First-principles data

GGA-PBEsol gives hexagonal Cu2 Ga3 La1 (space group P6/mmm) a bulk modulus of 100 GPa.

SevenNet-0 (machine-learned potential) gives trigonal Hf1 Mn2 O6 (space group P3̄1m) (remark: not the ground state) an elastic constant C44 of 104.6 GPa, a Poisson's ratio (Hill average) of 0.337, a longitudinal speed of sound in a polycrystal of 7.241 km/s, a transverse speed of sound in a polycrystal of 3.595 km/s and an elastic Debye temperature of 545.7 K.

PET-MAD-S 1.6 (machine-learned potential) predicts that monoclinic Al4 As4 Ga2 N1 P1 (space group Cm) ([001], [010] shear strain component = +4.5%) has a lowest optical phonon at the zone centre (negative if imaginary) of 82.71 cm⁻¹.

GGA-PBEsol gives orthorhombic Cs2 K3 Na1 Rb2 S4 (space group Fmm2) a static permittivity of 10.6.

r2SCAN+SOC predicts that Nb3Ru4Ag (space group I4/mmm) (on the lattice of Nb3Ru4Cu) has a density of states within about 0.2 eV of the Fermi level of 0.331 states/eV per atom.

CAM-B3LYP predicts that monoclinic Al1 Ga2 Li3 O6 (space group C2/m) has a volume of 8.5 Å³/atom.

HSE gives tetragonal Ag1 In1 S4 Si1 (space group I4̄) (in the AgInSiSe₄ lattice) a computed smallest direct gap of 3.014 eV.

DFT-LDA gives trigonal Ge1 Pb2 (space group P3m1) an energy of formation of 0.32 eV/atom.

TPSSh predicts that tetragonal Ga2 Si1 Te1 (space group I4̄2d) (uniaxial strain ε = -1% along [001]) has a computed band gap of 1.37 eV.

GGA-PBEsol predicts that tetragonal Pt5 Te1 Y1 (space group P4/mmm) has a phonon-limited resistivity at 300 K of 29.4 μΩ cm.

HSE06+BSE predicts that wurtzite beryllium telluride (+2.4% biaxial (0001) strain at constant perpendicular cell length) has a refractive index at 589 nm with excitons of 2.957. In experiments on unstrained BeTe (F-43m), the refractive index is 2.65 (at 589 nm).

HSE predicts that tetragonal F2 Mn2 O1 Sr2 Te2 (space group I4/mmm) has a density of 5.370 g/cm³, a mean distance to the nearest neighbour of 2.485 Å, a lattice constant a of 4.228 Å, a lattice constant c of 20.56 Å and a mean distance from the Te site to its 4 nearest neighbours of 2.983 Å.

GGA-PBEsol predicts that Sc2Ga3AlN6 (space group Cmmm) has a mean electron mass of 0.26 m_e.

HISS predicts that hexagonal Mg2 Pt1 Si1 (space group P6₃/mmc) has a density of states within about 0.2 eV of the Fermi level of 0.160 states/eV per atom.

PET-OMat-S (machine-learned potential) predicts that tetragonal Mg1 S3 Zn2 (space group I4̄m2) has a mean lattice thermal conductivity at 300 K of 14.31 W/(m K), a lattice thermal conductivity across the c axis at 300 K of 15.67 W/(m K) and a mean lattice thermal conductivity at 300 K with a single isotope of each element of 14.81 W/(m K).

r²SCAN predicts that PdPtSi (space group F-43m) has an energy of formation of -0.71 eV/atom.